Mg4RhPd in P4/mmm by r2SCAN → net magnetic moment 0.00 μB per atom
PdSnS4 in R-3m by r2SCAN+rVV10 → formation energy -0.37 eV per atom
CaLa4N4 in I4/m by r2SCAN (remark: the magnetic order is undecided) → largest atomic moment 0.05 μB, magnetisation 0.06 T, size of the spin polarisation at Fermi level 4 %
TlI2 in P2_1/c by DD-r2SCANH with spin-orbit coupling → calculated band gap 1.86 eV
Mg2HgAs2 in Ibca by r2SCAN+rVV10 → bulk modulus 55 GPa
Zr2O3 in P-4m2 by r2SCAN → root-mean-square Fermi velocity 3.69 10⁵ m/s, plasma frequency along a 2.26 eV, plasma frequency along b 2.26 eV, plasma frequency along c 1.56 eV
LiAg6Au in P4/mmm by r2SCAN → formation energy -0.12 eV per atom
Rb3ReO5(10-1) in P2_1/c by r2SCAN → surface energy 0.23 J/m²